initially bare RuO2(110), after replacing 0.9 O per nm² by 2 Cl each, 1.18 nm² cell / r²SCAN+rVV10 (remark: from a provisional projection) / average Cl–Ru ICOHP of added Cl bonded to 2 Ru -2.72 eV / mean chlorine–ruthenium bond order (ICOBI) for added chlorine bound to 2 Ru 0.42